monoclinic AgI4K2 (P2_1/m, monoclinic) was studied in r2SCAN+rVV10, where its nearest neighbours (Ag–I) equals 2.75 Å and its nearest neighbours (K–I) equals 3.49 Å. Within r2SCAN, orthorhombic Fe6GdSn6 (Cmcm, orthorhombic) is found to have an elastic constant (C44) of 62.8 GPa, an elastic constant (C55) of 52.3 GPa and an elastic constant (C66) of 51.9 GPa.